Calculated properties

HfSnO4 (Pnc2)
functional: HLE16
mean high-frequency relative permittivity: 4.144
static refractive index n(0) averaged over directions: 2.036

CuMgKSe2 (P2/c), at 4 GPa
functional: r2SCAN meta-GGA
mean high-frequency relative permittivity: 5.000
static refractive index n(0) averaged over directions: 2.236

InCdTlI6 (P312)
functional: DFT (PBEsol)
mean high-frequency relative permittivity: 5.615
static refractive index n(0) averaged over directions: 2.370

HgZn4S5 (I-4)
functional: DFT (PBEsol)
mean high-frequency relative permittivity: 6.771
static refractive index n(0) averaged over directions: 2.602

Be3MgSe4 (P-43m)
functional: DFT (PBEsol)
mean high-frequency relative permittivity: 5.793
average κ_L at room temperature: 27.45 W m⁻¹ K⁻¹
orientation-averaged phonon thermal conductivity at room temperature for isotopically pure material: 32.17 W m⁻¹ K⁻¹
static refractive index n(0) averaged over directions: 2.407
birefringence n_∥ − n_⊥ relative to the optic axis: 0.000

InAl3PAs3 (Pmm2), -3% uniaxial strain along [010]
functional: DFT (PBEsol)
remark: doubtful
mean high-frequency relative permittivity: 10.10
static refractive index n(0) averaged over directions: 3.178

AgRb3Cs2O2Te (Pmm2)
functional: GAM
remark: doubtful
mean high-frequency relative permittivity: 3.641
static refractive index n(0) averaged over directions: 1.908

Be4CsP2As (P4/mmm)
functional: DFT (PBEsol)
remark: doubtful
mean high-frequency relative permittivity: 8.527
average κ_L at room temperature: 7.140 W m⁻¹ K⁻¹
κ_L (⊥ c, 300 K): 9.366 W m⁻¹ K⁻¹
lattice thermal conductivity in the c direction at room temperature: 2.689 W m⁻¹ K⁻¹
orientation-averaged phonon thermal conductivity at room temperature for isotopically pure material: 7.140 W m⁻¹ K⁻¹
static refractive index n(0) averaged over directions: 2.920

LaCO3F (P-62m), +2.4% shear strain between [0001] and [11-20]
functional: r2SCAN+D4
mean high-frequency relative permittivity: 3.103
static refractive index n(0) averaged over directions: 1.761

ZnBeS2 (Cm)
functional: SG4
mean high-frequency relative permittivity: 5.741
static refractive index n(0) averaged over directions: 2.396

lanthanum yttrium oxide (LaYO3) (P2/m)
functional: DFT (PBEsol)
mean high-frequency relative permittivity: 4.706
static refractive index n(0) averaged over directions: 2.169

ordered Al0.5In0.5N (P-4m2), +2% uniaxial strain along [100]
functional: SOGGA11
remark: doubtful
mean high-frequency relative permittivity: 6.149
static refractive index n(0) averaged over directions: 2.480